1. amorphous InGaZnO4 (cooled at 3 K/ps), O atom (bonded to 2 In and 1 Zn; 1.79 Å from the defect) at interstitial H (charge +1; as a hydroxyl; nearest metals Ga at 2.3 Å, Ga at 2.6 Å, In at 2.8 Å, In at 3.1 Å and In at 3.1 Å): LAK on r2SCAN geometries (remark: such values missed their lab check; a learned potential made the glass) ¹⁷O QCC (C_Q) 2.59 MHz